Simulation summary

Q: What does Ziman's formula (on r²SCAN's electron-phonon coupling, with PBEsol's spin-orbit correction) give for CaIrIn4 (Pmma)?
A: The phonon-limited TCR at 300 K (r2SCAN, including any SOC correction) is 0.347 % per K.

Task: estimate the DFT (r2SCAN) result for Au1 Be2 (Fd-3m).
Answer: spin polarization of the current (negative for minority spin) 0.00 %, minimum plasma frequency over all directions 6.24 eV, ħω_p (largest principal component) 6.24 eV, ρλ product 14.8 10⁻¹⁶ Ω m², best-axis ρλ product 14.8 10⁻¹⁶ Ω m² and product of bulk resistivity and mean free path along the least favourable axis 14.8 10⁻¹⁶ Ω m²

Q: What does HSE06, on the structure from r²SCAN+U, of the electrons alone, at long wavelengths give for gamma-Fe2WO6?
A: The refr. index is 2.356 and the linear birefringence is 0.144.

Q: What does HSE06, of the electrons alone, at long wavelengths give for Ba2 O7 Sr1 Ti2 (I4/mmm)?
A: The linear birefringence is 0.027 and the refr. index is 2.140.

Task: estimate the optB86b-vdW result for TlSbO3 (R-3).
Answer: magnetic moment 0.00 μ_B/atom

Q: What does DFT (r2SCAN) give for MgSeO3 (R-3)?
A: The lattice thermal conductivity along the a axis at 300 K from the Boltzmann transport equation with r2SCAN is 2.46 W m⁻¹ K⁻¹, the lattice thermal cond. κ_latt ∥ b (T = 300 K, r2SCAN, Boltzmann eq.) is 2.46 W m⁻¹ K⁻¹, the c-axis phonon thermal conductivity κph at T = 300 K (Boltzmann transport equation, r²SCAN meta-GGA) is 3.18 W m⁻¹ K⁻¹, the Λ at κ_cum/κL = 0.5 (r2SCAN phonon BTE, 300 K) is 32.2 nm, the lattice contribution to the thermal conductivity at 300 K (directional average, single isotope per element, r2SCAN + BTE) is 2.71 W m⁻¹ K⁻¹ and the four-phonon scattering rate of heat-carrying phonons normalized to their total rate at 300 K (Boltzmann equation, r2SCAN functional) is 6.1 %.

Task: estimate the r²SCAN+rVV10, with independent particles result for Ag1 Nb2 Te4 (Pm).
Answer: extinction coefficient k of the film at 248 nm 2.45 and index of refraction of the film at 248 nm 2.32

Task: estimate the Boltzmann equation in the hybrid HSE06 result for CdGa4As4S (R3m).
Answer: κph anisotropy ratio (max/min, 300 K, HSE06-BTE) 1.98, HSE06 Boltzmann-transport lattice thermal conductivity κl along the poorest-conducting direction at 300 K 10.29 W m⁻¹ K⁻¹, mean relative phonon linewidth at 300 K (HSE06) 0.7 % and HSE06-BTE ⟨κl⟩ at 300 K 16.98 W m⁻¹ K⁻¹

Task: estimate the hybrid DFT (HSE06) result for Cd1 Mg1 Te4 Zn2 (I-4).
Answer: calculated minimum direct band gap 2.25 eV

Task: estimate the r²SCAN+DMFT at 600 K with no U on the anions result for Ni2InNbO6 (R3).
Answer: E(α = 5 μm⁻¹) in DMFT (insulator) 3.0 eV, solar absorptance αs of the 200 nm insulating film (DMFT) 7 %, α(633 nm) from DMFT 0.0 per μm, reflectivity at 633 nm (DMFT) 15 % and paramagnetic-phase gap from DMFT optics 2.7 eV

Task: estimate the hybrid DFT (HSE06) result for As1 Ca2 N1 Zn1 (P4/mmm).
Answer: ΔHf -0.84 eV per atom

Q: What does DFT (r2SCAN) give for Ru3 W1 (P-6m2)?
A: The calculated VBM–CBM gap is 0.00 eV.

Task: estimate the DFT (r2SCAN) result for Al1 Fe2 Mo1 (Fm-3m).
Answer: volume 13.0 A^3/atom

Task: estimate the Boltzmann equation in r²SCAN+U, with Tc's mass set to 186.2 result for Ni34 O40 Tc3 (I4/mmm) (temperature: 300, mass of: Tc, mass: 186.2).
Answer: mean relative phonon linewidth at 300 K (BTE, r2SCAN+U, one element's mass changed) 1.68 %, four-phonon scattering fraction for heat-carrying phonons at 300 K (BTE, r2SCAN+U, one element's mass changed) 4.9 % and κ-weighted median phonon MFP at 300 K with mass substitution on one element (Boltzmann transport, r2SCAN with Hubbard U) 282.4 nm

Task: estimate the DFT (r2SCAN) result for Ga4 In1 Sb5 (Imm2).
Answer: shear elastic modulus 32 GPa and modulus of elasticity in tension 79 GPa

Q: What does r²SCAN+rVV10 give for a Ca3 Se4 Sn1(112) slab (P4/mmm)?
A: The γ_surf is 0.61 J m⁻².

Task: estimate the r²SCAN+U result for BiMn2O6 (P-31m).
Answer: bulk modulus B0 176 GPa

Q: What does DFT (r2SCAN) give for an Al2 Ge1 N4 Zn1(100) slab (Pmn2_1)?
A: The γ_surf is 2.21 J m⁻².

Q: What does DFT (r2SCAN) give for a Mg2 S3 Zn1(110) slab (Cmc2_1)?
A: The ionisation energy is 6.73 eV.

Q: What does Meep, on r²SCAN give for Ca2 Cd5 (Ibam)?
A: The wire grid polarizer contrast ratio at 193 nm is 1.1 dB and the wire-grid polarizer transmittance at 193 nm is 19 %.

Task: estimate the DFT (r2SCAN) result for the (111) surface of Ni2TiIn (Fm-3m) (no spin).
Answer: γ_surf 1.97 J m⁻²

Q: What does r²SCAN with the gap of HSE06, with independent particles give for Ge1 In1 Se3 (R-3)?
A: The largest principal refractive index at 1550 nm is 2.88.

Q: What does DFT (r2SCAN) give for monoclinic ZrMo2O8 (C2/c)?
A: The energy of the next band above the CBM at the same k-point, relative to the CBM is 0.28 eV, the closest approach in energy of the top valence band to the next lower band around the VBM is 0.00 eV, the hole effective mass in the lightest direction is 2.45 m_e, the hole effective mass in the heaviest direction is 4.55 m_e, the splitting between the spin-up and spin-down valence band maxima is 0.00 eV and the vertical energy spacing from the valence band edge to the next band below is 0.30 eV.

Q: What does DFT (r2SCAN) give for Zn2GeSe4 (I-4) (remark: without LO-TO splitting)?
A: The maximum zone-center phonon frequency (no LO-TO splitting) is 285 cm^-1.